Computed values

Task: estimate the DFT-PBE result for germanium-site tin (next to 4 Ge) in SiGe (R$\bar{3}$m, #166) (1 out of 16).
Answer: calculated widest band gap in the vicinity of the Fermi level 0.263 eV and calculated energy separation between the highest filled and lowest empty states 0.263 eV
As measured, Si0.5Ge0.5 (alloy, amorphous) has an optical gap of 1.45 eV (film, hydrogenated a-Si,Ge:H, about 50 at.% Ge, glow discharge, Tauc plot).

Q: What does DFT (LDA) give for manganese-site lanthanum in MnZnO$_3$ (R32, #155) (1 out of 8)?
A: The calculated widest band gap in the vicinity of the Fermi level is 0.795 eV and the calculated energy separation between the highest filled and lowest empty states is 0.000 eV.

Task: estimate the HSEsol result for ZrTi3O8 (P2).
Answer: calculated widest band gap in the vicinity of the Fermi level 4.330 eV and calculated energy separation between the highest filled and lowest empty states 4.330 eV

Q: What does DFT-PBEsol give for a neutral Si interstitial in Ge3Si3N8 (C2) (28-atom cell)?
A: The calculated widest band gap in the vicinity of the Fermi level is 1.441 eV and the calculated energy separation between the highest filled and lowest empty states is 1.441 eV.